Computed values

With rev-vdW-DF2, we obtain for the bond scission of adsorbed CHNH that gives CH* and NH* on the Al-terminated (110) surface of Al₃Ti (remark: not checked against measurements) a reaction energy E_rxn, non-interacting separate adsorbates of -1.11 eV. Calculations on CH₂OH* → HCHO* + H* on Pt(111) with r2SCAN+rVV10//rev-vdW-DF2 (remark: the same calculation in rev-vdW-DF2 missed its lab check) yield a reaction barrier measured from the adsorbed reactant of 0.74 eV. Calculations on the reaction Ru(tmm)(CO)3 → C7H5O3Ru* + H* (by C-H scission; Ru(tmm)(CO)3 = tricarbonyl(trimethylenemethane)ruthenium) at a full inhibitor layer of butanal (bound by butanal → C4H7O* + ½ H2; 3.8 per nm²) on Ru(0001) (clean surface) (1.57 nm² supercell, gas pressure 10 Pa) with transition-state theory on rev-vdW-DF2//r2SCAN+rVV10 (remark: not checked against measurements; assumes that the H is carried off; the inhibitors move aside, over an unknown barrier; with estimated vibrations) yield a common logarithm of the net per-site reaction rate in s⁻¹ at 150 °C, competition from other reactions ignored of -8.5, a common logarithm of the net per-site reaction rate in s⁻¹ at 250 °C, competition from other reactions ignored of -7.1 and a common logarithm of the net per-site reaction rate in s⁻¹ at 350 °C, competition from other reactions ignored of -6.1. With HSE, we obtain for an O vacancy near the interface of SiO₂ on both polar faces of 4H-SiC (a-SiO₂/4H-SiC(0001̄) C-face, interface 2, 3.8 Å into the a-SiO₂, site bonded to 2 Si) (remark: one site in one model) a net spin magnetic moment in charge state 0 of 0.00 μB and a d_min(Si–Si) across the vacancy, q = 0 of 2.79 Å. With r2SCAN + Landauer transport, we obtain for the bcc Mo Σ3 (111)[11̄0] symmetric tilt GB with Ni at the boundary (substitutional at Mo site, 5.82 solute atoms/nm²) (remark: this method missed its lab check on pure metals' clean boundaries) an excess specific resistance relative to the clean boundary of -0.141 fΩ m², a specific resistance (resistance × area) of 0.643 fΩ m², a mean reflection coefficient for electrons of 43.8 % and an areal Landauer conductance of 0.6813 ×10¹⁵ S/m². With r2SCAN+rVV10, we obtain for the band of the antisymmetric Si-N stretch of NH bonded to two Si (one mode per cell) at the reacting site after the step N-H* + SiMe2(NMe2)2 → N-SiMe2(NMe2)* + HNMe2 on β-Si3N4(0001) with 6.0 NH2 and 6.0 NH per nm² (1.5 nm² cell) (remark: not checked against measurements; the product may have lower forms) a per-cell infrared absorption intensity for light polarized normal to the surface of 120 km/mol. With rev-vdW-DF2//r2SCAN+rVV10, we obtain for the reaction Hf(NMe2)4 → HfC8H24N4(H)* (in which the surface's O-H bond parts, with what it took from the surface in brackets; Hf(NMe2)4 = tetrakis(dimethylamido)hafnium) at a full inhibitor layer of trichloro(propyl)silane (bound by Si(nPr)Cl3 + H* → SiC3H7Cl2* + HCl; 2.5 per nm²), less one molecule per cell, on a-HfO₂ (6.7 OH/nm²) (1.19 nm² of surface per supercell) (remark: not checked against measurements; one patch of a glass that a learned potential made) a transition-state level, with the zero of energy at the separated reactants of -0.65 eV, a reaction barrier from the adsorbed state of 0.17 eV and a change in transition-state energy on inhibition, inhibited minus uninhibited, most favourable site on each surface of 1.22 eV. Calculations on the reaction Ru(dmbd)(CO)2* + H2 → Ru(dmbd)(CO)2(H2) (which leaves the surface) on amorphous Al2O3 with 7.2 OH per nm², carrying the product of Ru(dmbd)(CO)3 → Ru(dmbd)(CO)2* + CO (1.11 nm² cell) with optB88-vdW//r2SCAN+rVV10 (remark: not checked against measurements; one patch of a glass that a learned potential made; the slab has a lower form) yield a reaction barrier from the adsorbed state of 0.74 eV, a transition-state level, with the zero of energy at the separated reactants of 0.60 eV, an E(adsorbed products) − E(separated reactants) of 0.21 eV, an energy of the separated products relative to the separated reactants of 1.11 eV and an E_des of the gaseous product of 0.90 eV. With r2SCAN+rVV10, we obtain for a Si dangling bond (backed by three Si, a centre of the Pb family) near the interface of HfO₂/SiO₂ bilayer on Si(110) (0.7 Å into the Si from interface 1, the upper (110) face of Si against SiO2, total charge 0, reaction: Si• + H2 → Si-H + H) (remark: one path at one site in one model; a doubtful saddle; no saddle lies above both ends; the same calculation in HSE06 missed its lab check) an activation barrier in the forward direction of 1.03 eV. With transition-state theory on ωB97M(2)//PBE0-D3(BJ), we obtain for the gas-phase reaction In(OiPr)3 → In(OH)(OiPr)2 + propene (remark: not checked against measurements) a log10 k∞ (s⁻¹) at 200 °C of -13.6, a log10 k∞ (s⁻¹) at 300 °C of -8.6 and a log10 k∞ (s⁻¹) at 400 °C of -5.1. With ωB97M-V without VV10//ωB97X-D3(BJ), we obtain for gaseous TiF4(NHMe2) (name: (dimethylamine)tetrafluorotitanium) a magnitude of the dipole moment of 5.42 D. With ωB97M-V/SMD//B3LYP-D4 with no outer waters and a literature proton hydration energy, we obtain for the aqueous half-reaction [Cu(CH2N5)(H2O)5]⁺ + e⁻ ⇌ [Cu(CH2N5)(H2O)] + 4 H2O (ligand, in any protonation state: 5-aminotetrazolate) (remark: this method missed its lab check; the method's mean absolute error on like measurements is 0.49 V) an E° vs SHE of 0.82 V. Calculations on aqueous [CoF5(OH)]³⁻ (octahedral, quintet) with B3LYP-D4/C-PCM with 12 explicit outer waters (remark: a species may have a lower form) yield an average cobalt–fluorine bond length of 1.973 Å, a Co–O(H) bond length (avg.) of 1.945 Å, a hydrogen-bond number NHB (donor: solute, acceptor: outer waters) of 1 and a number of solute–outer water hydrogen bonds with the solute as acceptor of 11. Calculations on V_O near the a-Al₂O₃/a-SiO₂ interface (in the amorphous Al₂O₃, 1.2 Å away from interface 1) with HSE (remark: one site in one model; a metastable level; a nearby site is lower; a lower state of another sort isn't counted; includes a wider rearrangement of the stack; a lower structure may be missing; this method missed its lab check) yield a (+2/+1) charge transition level above the VBM of amorphous Al₂O₃ of 3.81 eV. Calculations on V_Al-V_Ta divacancy in Al₃Ta (space group I4/mmm, no. 139) (Al3Ti-type structure) with r2SCAN + transition-state theory with r2SCAN vibrations (remark: this method missed its lab check on diffusion in compounds; a lower path may exist) yield a log10(D_defect,c / cm² s⁻¹) at 300 °C of -32.8. With scalar-relativistic LDA, we obtain for an isolated pair of neutral Sr and Ag atoms (lowest electronic state found, head-on collision, by centre-of-mass energy) (remark: not checked against measurements) a r_min at 1000 eV of 0.676 Å and a r_min at 3000 eV of 0.477 Å. Calculations on a freestanding 0.64 nm (110) film of IrAl (space group Pm3̄m, no. 221) (3 atomic layers thick, top surface covered by an ordered oxygen overlayer at 7.9 atoms nm⁻², T = 300 K, current ∥ [11̄0]) with r²SCAN (remark: not checked against measurements) yield a Sharvin conductance per width GSh/W at a Fermi-level offset of -0.2 eV of 3.83 G₀/nm, a Sharvin conductance per width GSh/W at a Fermi-level offset of -0.1 eV of 4.08 G₀/nm, a Sharvin conductance per width GSh/W at a Fermi-level offset of +0.1 eV of 3.74 G₀/nm and a Sharvin conductance per width GSh/W at a Fermi-level offset of +0.2 eV of 3.58 G₀/nm. Calculations on the fcc Cu(111)/Ta-terminated rocksalt TaN(111)/fcc Cu(111) heterostructure with a TaN thickness of 15 atomic planes (stacking sequence from the bottom, 13:9:13 surface-cell match, coherency strain at most 1.5%, relative azimuthal rotation of close-packed rows between neighbours 14° then 14°, twin relationship between the leads) with r2SCAN + Landauer transport (remark: this method missed its lab check on sharp joins of pure metals; an idealized interface) yield a specific resistance (resistance × area) of 3.94 fΩ m², a mean reflection coefficient for electrons of 81.4 % and an areal Landauer conductance of 0.2068 ×10¹⁵ S/m². With r2SCAN with semicore states, we obtain for an O atom (bonded to 1 Ga and 3 Zn at 1.86 to 2.14 Å) in amorphous Ga-Zn oxide (Ga:Zn = 5:1) (defect-free, quenched sample 2) (remark: such values missed their lab check; a learned potential made the glass) a ¹⁷O quadrupole coupling constant (C_Q) of 2.48 MHz. Calculations on a free pair of neutral beryllium and yttrium atoms (lowest-lying electronic state obtained) with scalar-relativistic r2SCAN yield an energy spacing of the two most stable electronic configurations identified at an interatomic distance of 1.1 Å of 0.36 eV, an energy spacing of the two most stable electronic configurations identified at an interatomic distance of 1.2 Å of 0.33 eV, an energy spacing of the two most stable electronic configurations identified at an interatomic distance of 1.3 Å of 0.35 eV, an energy spacing of the two most stable electronic configurations identified at an interatomic distance of 1.4 Å of 0.45 eV, an energy spacing of the two most stable electronic configurations identified at an interatomic distance of 1.5 Å of 0.62 eV and an energy spacing of the two most stable electronic configurations identified at an interatomic distance of 1.6 Å of 0.35 eV. With B2GP-PLYP-D3(BJ)//ωB97X-D3(BJ), we obtain for C₂H₆ → C₂H₅ + H (gas phase) (parent molecule: ethane) (remark: not checked against measurements) a bond dissociation energy at 0 K of 4.19 eV. Calculations on the loss of NH₂ from MgCl(NH₂) to give MgCl in the gas phase with PBE0-D3(BJ)//ωB97X-D3(BJ) (remark: not checked against measurements) yield a bond dissociation energy at 0 K of 3.33 eV. Calculations on monoclinic (P21/c) HfO2 with Ca on 9.38% of the cation sites and compensating vacancies on 4.69% of the O sites (stress-free, one quasi-random Hf29Ca3O61 cell) with GGA-PBEsol (remark: not checked against measurements) yield a min(apc, bpc, cpc) of 5.139 Å, a median of the three pseudocubic lattice parameters of 5.193 Å and a maximum pseudocubic lattice parameter of 5.290 Å. Calculations on a surface Co atom (bonded to H and 9 Co, and to B of the adsorbate; level with the adsorbate-free surface's top heavy atom; one of 2 alike) beside reacted B2H6 (split into B2H5 (on Co) and H (on Co)) on bare Co(0001) slab (adsorbate coverage of 1.19 per nm²) with r2SCAN+rVV10 (remark: other products may be lower) yield an interatomic distance between bonded Co and H atoms of 1.70 Å, a length of the shortest cobalt–cobalt bond of 2.40 Å, an upper end of the Co–Co bond-length range of 2.52 Å and a Co–B(ads) bond length of 2.10 Å.